Computed values

Al₂Ag₃Ca in Cmmm / r²SCAN / average partial charge on calcium by Bader partitioning 1.43 e / average partial charge on silver by Bader partitioning -0.93 e / average partial charge on aluminum by Bader partitioning 0.68 e
TeF₄ in P2₁2₁2₁ / r²SCAN+rVV10 / average partial charge on tellurium by Bader partitioning 2.81 e / average partial charge on fluorine by Bader partitioning -0.70 e
Rb₂B₄O₇ in P1̄ / r²SCAN / average partial charge on rubidium by Bader partitioning 0.89 e / average partial charge on boron by Bader partitioning 2.42 e / average partial charge on oxygen by Bader partitioning -1.64 e
ZnIr₄Sc₃ in P4/mmm / r²SCAN / average partial charge on scandium by Bader partitioning 1.63 e / average partial charge on iridium by Bader partitioning -1.35 e / average partial charge on zinc by Bader partitioning 0.53 e
Bi₂Ca₂Ba₂O in I4/mmm / r²SCAN+rVV10 / average partial charge on barium by Bader partitioning 1.28 e / average partial charge on calcium by Bader partitioning 1.42 e / average partial charge on bismuth by Bader partitioning -1.92 e / average partial charge on oxygen by Bader partitioning -1.55 e
Al₂NiHf in Cmcm / r²SCAN / average partial charge on hafnium by Bader partitioning 1.36 e / average partial charge on nickel by Bader partitioning -3.24 e / average partial charge on aluminum by Bader partitioning 0.94 e
CoNbP in P2₁/m / r²SCAN / average partial charge on niobium by Bader partitioning 1.26 e / average partial charge on cobalt by Bader partitioning -0.11 e / average partial charge on phosphorus by Bader partitioning -1.16 e
PtK₂Cl₄ in P4/mmm / r²SCAN+rVV10 / average partial charge on potassium by Bader partitioning 0.86 e / average partial charge on platinum by Bader partitioning 0.56 e / average partial charge on chlorine by Bader partitioning -0.57 e
AgPtSr₂N in P4/mmm / r²SCAN / average partial charge on strontium by Bader partitioning 1.38 e / average partial charge on platinum by Bader partitioning -0.40 e / average partial charge on silver by Bader partitioning -1.05 e / average partial charge on nitrogen by Bader partitioning -1.30 e
Pt₂Ca₂Ge in Fdd2 / r²SCAN / average partial charge on calcium by Bader partitioning 1.40 e / average partial charge on platinum by Bader partitioning -1.33 e / average partial charge on germanium by Bader partitioning -0.15 e
Co₆FeMo in P4/mmm / r²SCAN / average partial charge on molybdenum by Bader partitioning 0.63 e / average partial charge on iron by Bader partitioning 0.39 e / average partial charge on cobalt by Bader partitioning -0.17 e
In₃PtCa₃Ge₂ in P6̄2m / r²SCAN / average partial charge on calcium by Bader partitioning 1.37 e / average partial charge on platinum by Bader partitioning -1.63 e / average partial charge on indium by Bader partitioning 0.13 e / average partial charge on germanium by Bader partitioning -1.43 e
Rb₆TeI₂Br₂ in C2/m / r²SCAN+rVV10 / average partial charge on rubidium by Bader partitioning 0.81 e / average partial charge on tellurium by Bader partitioning -1.49 e / average partial charge on iodine by Bader partitioning -0.84 e / average partial charge on bromine by Bader partitioning -0.85 e
CuSbS₂ in Pnma / r²SCAN+rVV10 / average partial charge on copper by Bader partitioning 0.49 e / average partial charge on antimony by Bader partitioning 1.26 e / average partial charge on sulfur by Bader partitioning -0.88 e
Ir₃Rh₃W₂ in Amm2 / r²SCAN / average partial charge on tungsten by Bader partitioning 1.24 e / average partial charge on rhodium by Bader partitioning -0.29 e / average partial charge on iridium by Bader partitioning -0.54 e
UHgI₄ in C2/c / r²SCAN+rVV10 / average partial charge on mercury by Bader partitioning 0.01 e / average partial charge on uranium by Bader partitioning 1.95 e / average partial charge on iodine by Bader partitioning -0.49 e
V₂SrCs₂O₇ in C2/c / r²SCAN / average partial charge on cesium by Bader partitioning 0.88 e / average partial charge on strontium by Bader partitioning 1.68 e / average partial charge on vanadium by Bader partitioning 2.23 e / average partial charge on oxygen by Bader partitioning -1.13 e
BiHgSrRb in F4̄3m / r²SCAN+rVV10 / average partial charge on rubidium by Bader partitioning 0.67 e / average partial charge on strontium by Bader partitioning 1.39 e / average partial charge on mercury by Bader partitioning -0.50 e / average partial charge on bismuth by Bader partitioning -1.56 e
Al₃CoNb₃Ge₂ in P6̄2m / r²SCAN / average partial charge on niobium by Bader partitioning 0.80 e / average partial charge on cobalt by Bader partitioning -3.25 e / average partial charge on aluminum by Bader partitioning 1.63 e / average partial charge on germanium by Bader partitioning -2.02 e
UCdKTe₃ in P2₁/m / r²SCAN+rVV10 / average partial charge on potassium by Bader partitioning 0.82 e / average partial charge on cadmium by Bader partitioning 0.49 e / average partial charge on uranium by Bader partitioning 1.70 e / average partial charge on tellurium by Bader partitioning -1.00 e
Nb3Fe in P21/m / r²SCAN / average partial charge on niobium by Bader partitioning 0.41 e / average partial charge on iron by Bader partitioning -1.24 e
PtRhNi₂ in I4̄m2 / r²SCAN / average partial charge on nickel by Bader partitioning 0.29 e / average partial charge on rhodium by Bader partitioning -0.05 e / average partial charge on platinum by Bader partitioning -0.53 e
NaBa3BiO6 in R-3c / r²SCAN / average partial charge on sodium by Bader partitioning 0.86 e / average partial charge on barium by Bader partitioning 1.56 e / average partial charge on bismuth by Bader partitioning 2.45 e / average partial charge on oxygen by Bader partitioning -1.33 e
Ca₁₁Si₉As₁₆ in P1 / r²SCAN / average partial charge on calcium by Bader partitioning 1.45 e / average partial charge on silicon by Bader partitioning 0.87 e / average partial charge on arsenic by Bader partitioning -1.48 e